Simulation summary

CuIn2Pd4Y in No. 166 by r2SCAN meta-GGA => plasma energy ħω_p 5.68 eV, rms Fermi velocity ⟨v_F²⟩^(1/2) 7.54 ×10⁵ m/s, product of electrical resistivity ρ and carrier mean free path λ 11.8 ×10⁻¹⁶ Ω m², min. plasma freq. 4.20 eV, ω_p,max 6.29 eV, resistivity–mean free path product along the best axis 9.78 ×10⁻¹⁶ Ω m²
Fe2CoRh6 in Fmmm by r2SCAN meta-GGA => plasma energy ħω_p 4.35 eV, rms Fermi velocity ⟨v_F²⟩^(1/2) 2.89 ×10⁵ m/s, product of electrical resistivity ρ and carrier mean free path λ 8.64 ×10⁻¹⁶ Ω m², min. plasma freq. 2.82 eV, ω_p,max 5.18 eV, resistivity–mean free path product along the best axis 6.42 ×10⁻¹⁶ Ω m²
Pt2AlCrO8 in Immm by r2SCAN meta-GGA => plasma energy ħω_p 1.77 eV, rms Fermi velocity ⟨v_F²⟩^(1/2) 1.96 ×10⁵ m/s, product of electrical resistivity ρ and carrier mean free path λ 32.9 ×10⁻¹⁶ Ω m², min. plasma freq. 1.60 eV, ω_p,max 1.98 eV, resistivity–mean free path product along the best axis 26.0 ×10⁻¹⁶ Ω m²
SrPtAuSb2 in P21/m by r2SCAN meta-GGA => plasma energy ħω_p 3.78 eV, rms Fermi velocity ⟨v_F²⟩^(1/2) 6.87 ×10⁵ m/s, product of electrical resistivity ρ and carrier mean free path λ 25.0 ×10⁻¹⁶ Ω m², min. plasma freq. 2.78 eV, ω_p,max 4.49 eV, resistivity–mean free path product along the best axis 18.4 ×10⁻¹⁶ Ω m²
As7V12 in No. 174 by r2SCAN meta-GGA => plasma energy ħω_p 1.60 eV, rms Fermi velocity ⟨v_F²⟩^(1/2) 1.71 ×10⁵ m/s, product of electrical resistivity ρ and carrier mean free path λ 37.7 ×10⁻¹⁶ Ω m², min. plasma freq. 1.00 eV, ω_p,max 2.38 eV, resistivity–mean free path product along the best axis 19.0 ×10⁻¹⁶ Ω m²
Hf5N4 in No. 87 by r2SCAN meta-GGA => plasma energy ħω_p 3.78 eV, rms Fermi velocity ⟨v_F²⟩^(1/2) 3.94 ×10⁵ m/s, product of electrical resistivity ρ and carrier mean free path λ 15.9 ×10⁻¹⁶ Ω m², min. plasma freq. 2.86 eV, ω_p,max 4.16 eV, resistivity–mean free path product along the best axis 13.6 ×10⁻¹⁶ Ω m²
Pb2Pt in No. 140 by r2SCAN meta-GGA => plasma energy ħω_p 5.26 eV, rms Fermi velocity ⟨v_F²⟩^(1/2) 7.38 ×10⁵ m/s, product of electrical resistivity ρ and carrier mean free path λ 13.9 ×10⁻¹⁶ Ω m², min. plasma freq. 4.27 eV, ω_p,max 5.69 eV, resistivity–mean free path product along the best axis 12.1 ×10⁻¹⁶ Ω m²
Mn2PtTi3 in No. 123 by r2SCAN meta-GGA => plasma energy ħω_p 3.37 eV, rms Fermi velocity ⟨v_F²⟩^(1/2) 5.03 ×10⁵ m/s, product of electrical resistivity ρ and carrier mean free path λ 24.4 ×10⁻¹⁶ Ω m², min. plasma freq. 2.70 eV, ω_p,max 3.65 eV, resistivity–mean free path product along the best axis 22.3 ×10⁻¹⁶ Ω m²
LaMg4Si2 in No. 136 by r2SCAN meta-GGA => plasma energy ħω_p 4.04 eV, rms Fermi velocity ⟨v_F²⟩^(1/2) 6.69 ×10⁵ m/s, product of electrical resistivity ρ and carrier mean free path λ 22.1 ×10⁻¹⁶ Ω m², min. plasma freq. 3.78 eV, ω_p,max 4.51 eV, resistivity–mean free path product along the best axis 17.8 ×10⁻¹⁶ Ω m²
Au2Ge2La in No. 139 by r2SCAN meta-GGA => plasma energy ħω_p 4.91 eV, rms Fermi velocity ⟨v_F²⟩^(1/2) 8.42 ×10⁵ m/s, product of electrical resistivity ρ and carrier mean free path λ 17.5 ×10⁻¹⁶ Ω m², min. plasma freq. 4.77 eV, ω_p,max 5.17 eV, resistivity–mean free path product along the best axis 15.3 ×10⁻¹⁶ Ω m²
Al3FeNi6 in No. 11 by r2SCAN meta-GGA => plasma energy ħω_p 3.85 eV, rms Fermi velocity ⟨v_F²⟩^(1/2) 3.31 ×10⁵ m/s, product of electrical resistivity ρ and carrier mean free path λ 13.1 ×10⁻¹⁶ Ω m², min. plasma freq. 3.14 eV, ω_p,max 4.79 eV, resistivity–mean free path product along the best axis 8.52 ×10⁻¹⁶ Ω m²
Rh2Sb2Sc in No. 59 by r2SCAN meta-GGA => plasma energy ħω_p 3.29 eV, rms Fermi velocity ⟨v_F²⟩^(1/2) 4.05 ×10⁵ m/s, product of electrical resistivity ρ and carrier mean free path λ 19.5 ×10⁻¹⁶ Ω m², min. plasma freq. 2.12 eV, ω_p,max 4.11 eV, resistivity–mean free path product along the best axis 11.9 ×10⁻¹⁶ Ω m²
CoIr7 in No. 225 by r2SCAN meta-GGA => plasma energy ħω_p 8.25 eV, rms Fermi velocity ⟨v_F²⟩^(1/2) 6.81 ×10⁵ m/s, product of electrical resistivity ρ and carrier mean free path λ 5.32 ×10⁻¹⁶ Ω m², transport spin polarization 1 %
MgSn2Y in No. 121 by r2SCAN meta-GGA => plasma energy ħω_p 2.37 eV, rms Fermi velocity ⟨v_F²⟩^(1/2) 5.32 ×10⁵ m/s, product of electrical resistivity ρ and carrier mean free path λ 48.2 ×10⁻¹⁶ Ω m², min. plasma freq. 2.07 eV, ω_p,max 2.51 eV, resistivity–mean free path product along the best axis 44.2 ×10⁻¹⁶ Ω m²
AuGa6Y in No. 123 by r2SCAN meta-GGA => plasma energy ħω_p 4.56 eV, rms Fermi velocity ⟨v_F²⟩^(1/2) 9.11 ×10⁵ m/s, product of electrical resistivity ρ and carrier mean free path λ 22.9 ×10⁻¹⁶ Ω m², min. plasma freq. 3.40 eV, ω_p,max 5.04 eV, resistivity–mean free path product along the best axis 19.0 ×10⁻¹⁶ Ω m²
Al2In3Sr3 in No. 63 by r2SCAN meta-GGA => plasma energy ħω_p 2.57 eV, rms Fermi velocity ⟨v_F²⟩^(1/2) 5.16 ×10⁵ m/s, product of electrical resistivity ρ and carrier mean free path λ 39.5 ×10⁻¹⁶ Ω m², min. plasma freq. 1.72 eV, ω_p,max 3.49 eV, resistivity–mean free path product along the best axis 21.9 ×10⁻¹⁶ Ω m²
AuSnAs2 in C2/m by r2SCAN meta-GGA => plasma energy ħω_p 5.89 eV, rms Fermi velocity ⟨v_F²⟩^(1/2) 10.3 ×10⁵ m/s, product of electrical resistivity ρ and carrier mean free path λ 15.6 ×10⁻¹⁶ Ω m², min. plasma freq. 4.73 eV, ω_p,max 6.74 eV, resistivity–mean free path product along the best axis 12.8 ×10⁻¹⁶ Ω m²
Al2BaCu2Ga in No. 63 by r2SCAN meta-GGA => plasma energy ħω_p 3.13 eV, rms Fermi velocity ⟨v_F²⟩^(1/2) 5.99 ×10⁵ m/s, product of electrical resistivity ρ and carrier mean free path λ 31.0 ×10⁻¹⁶ Ω m², min. plasma freq. 1.87 eV, ω_p,max 3.71 eV, resistivity–mean free path product along the best axis 22.6 ×10⁻¹⁶ Ω m²
GaLaNiZn2 in No. 44 by r2SCAN meta-GGA => plasma energy ħω_p 4.64 eV, rms Fermi velocity ⟨v_F²⟩^(1/2) 4.39 ×10⁵ m/s, product of electrical resistivity ρ and carrier mean free path λ 10.9 ×10⁻¹⁶ Ω m², min. plasma freq. 3.52 eV, ω_p,max 5.19 eV, resistivity–mean free path product along the best axis 8.93 ×10⁻¹⁶ Ω m²
Ag2IrF8 in C2/m by r2SCAN+rVV10 => plasma energy ħω_p 1.20 eV, rms Fermi velocity ⟨v_F²⟩^(1/2) 1.27 ×10⁵ m/s, product of electrical resistivity ρ and carrier mean free path λ 55.3 ×10⁻¹⁶ Ω m², min. plasma freq. 0.39 eV, ω_p,max 1.83 eV, resistivity–mean free path product along the best axis 24.7 ×10⁻¹⁶ Ω m²
SrAu4Ga in Cmcm by r2SCAN meta-GGA => plasma energy ħω_p 4.93 eV, rms Fermi velocity ⟨v_F²⟩^(1/2) 8.00 ×10⁵ m/s, product of electrical resistivity ρ and carrier mean free path λ 17.0 ×10⁻¹⁶ Ω m², min. plasma freq. 4.02 eV, ω_p,max 5.64 eV, resistivity–mean free path product along the best axis 13.6 ×10⁻¹⁶ Ω m²
AgPt2Zr in No. 139 by r2SCAN meta-GGA => plasma energy ħω_p 4.71 eV, rms Fermi velocity ⟨v_F²⟩^(1/2) 6.32 ×10⁵ m/s, product of electrical resistivity ρ and carrier mean free path λ 14.9 ×10⁻¹⁶ Ω m², min. plasma freq. 4.27 eV, ω_p,max 5.47 eV, resistivity–mean free path product along the best axis 10.8 ×10⁻¹⁶ Ω m²
Ba2Pt6SbSn in No. 12 by r2SCAN meta-GGA => plasma energy ħω_p 3.13 eV, rms Fermi velocity ⟨v_F²⟩^(1/2) 5.00 ×10⁵ m/s, product of electrical resistivity ρ and carrier mean free path λ 27.1 ×10⁻¹⁶ Ω m², min. plasma freq. 2.33 eV, ω_p,max 3.51 eV, resistivity–mean free path product along the best axis 22.3 ×10⁻¹⁶ Ω m²
Mg3Pt5 in Pbam by r2SCAN meta-GGA => plasma energy ħω_p 4.14 eV, rms Fermi velocity ⟨v_F²⟩^(1/2) 4.60 ×10⁵ m/s, product of electrical resistivity ρ and carrier mean free path λ 14.6 ×10⁻¹⁶ Ω m², min. plasma freq. 3.96 eV, ω_p,max 4.39 eV, resistivity–mean free path product along the best axis 12.6 ×10⁻¹⁶ Ω m²